Computed values

copper at the coincidence-lattice interface between the (0001) face of Ru and the (001) face of TiN, solute occupying the most open Ru site, one per 1.01 nm², surface cells matched 16:11, rotated by 4.3°, TiN strained 3.1% and -0.2% / r²SCAN (remark: not checked against measurements; an idealized interface, with no sites tried inside the TiN) / segregation energy from a substitutional site in bulk Ru (negative if bound) -0.24 eV
As<sub>2</sub>Se<sub>3</sub> (C2/m, no. 12), N at an interstitial site / r2SCAN+rVV10 with HSE06 band edges (remark: a lower state may be missing; this method missed its lab check on levels) / zero phonon line (electron capture at charge +3) 0.71 eV / relaxation energy (electron capture at charge +3) 0.77 eV
SiN:H (amorphous, H content 20 at.%, model Si<sub>44</sub>N<sub>62</sub>H<sub>26</sub>), reaction Si-N + H2 → Si-H + H-N of one molecule with one Si-N bond, one site selected for a low-lying product, d(Si–N) = 1.78 Å, ∠Si–N–Si = 124° and 124° involving this bond, attacked Si with 4 N neighbors, leaving N with 3 Si / r2SCAN+rVV10 (remark: the glass is a bond-switching model; other bonds change too) / zero-point correction to the transition-state energy (relative to the free gas and the empty glass) 0.14 eV
alpha-Ga<sub>2</sub>O<sub>3</sub> (R-3c, no. 167), Ga-site Ti, [defect] = 1×10²⁰ cm⁻³, q = +1, ignoring scattering from mobile carriers / HSE06 (partly with r2SCAN force constants) + T-matrix and Boltzmann transport (remark: the same calculation in r2SCAN missed its lab check on dopants that give free carriers; the defect's scattering is probably a little low) / lattice thermal conductivity at 300 K (perpendicular to c) 13.8 W/(m K) / lattice thermal conductivity at 300 K (along c) 15.1 W/(m K)
[Ni(H<sub>2</sub>O)<sub>6</sub>]²⁺(aq), triplet state, octahedral geometry / ωB97M-V/SMD//B3LYP-D4 with no outer waters / intrinsic atomic orbital charge on Ni 1.42 e / mean intrinsic atomic orbital charge per water ligand 0.10 e / intrinsic atomic orbital charge on the most positive H 0.436 e / spin population on Ni 1.78
N at the Σ3 (112)[1-10] twin (coherent, symmetric tilt) in bcc Mo, interstitial impurity, 2.74 impurity atoms per nm² / r²SCAN / shortest N-Mo distance 2.03 Å / Bader charge of the N solute -1.55 e / expansion normal to the boundary, relative to the clean one 0.13 Å
chlorine substituting for oxygen in amorphous indium gallium zinc oxide (In:Ga:Zn = 1:1:2), oxygen site, original nearest neighbors: Ga 1.88 Å, Zn 2.02 Å, Zn 2.07 Å, Zn 2.08 Å / DD-PBE0 (remark: a learned potential made the glass; not checked against measurements; one site in one model; may include the glass's own relaxation) / transition level below conduction band (+1/-1) -0.78 eV
gas-phase dissociative ionization e⁻ + ZnCl2(NHMe2) → ZnCl2 + HNMe2⁺ + 2 e⁻ / PBE0-D3(BJ)//ωB97X-D3(BJ) (remark: not checked against measurements) / thermochemical threshold energy at 0 K 9.10 eV
Pca2_1 ZrO<sub>2</sub> (100) slab in vacuum (2 cation layers), top and bottom surfaces each with 2 adsorbed H<sub>2</sub>O per 26 Å² cell, polar direction c / PBEsol on r2SCAN+rVV10 geometries (remark: the same calculation in r2SCAN+rVV10 missed its lab check) / surface energy (mean of both faces, relative to the crystal and free H2O at 0 K) -0.2 J/m²
Si-terminated IrSi(011) slab with S substituted at one Si site 2.7 Å below the surface, b < a < c setting / rev-vdW-DF2 / height of S above the clean surface's top atoms -2.66 Å / displacement of S from the lattice site 0.21 Å / distance from S to the nearest Ir 2.33 Å / distance from S to the nearest Si 2.83 Å / Bader charge of S -0.23 e / largest displacement of a host atom 0.28 Å
interstitial-type H defect in an electrode/dielectric/electrode stack of Pt(111) and amorphous ZrO<sub>2</sub>, distance to the outermost electrode plane 2.2 Å, interface 1, sheet density 9.9×10¹³ cm⁻² / LAK (remark: one site in one model; includes a wider rearrangement of the stack; run without spin; not checked against measurements) / formation energy at the electrode's Fermi level (against H2 molecules) -0.42 eV
adsorbed OH on an unsupported MoS<sub>2</sub> monolayer, undissociated, 0.72 molecules/nm² / ωB97M-V//r2SCAN+rVV10 (remark: not checked against measurements) / adsorption energy (negative if bound) -0.21 eV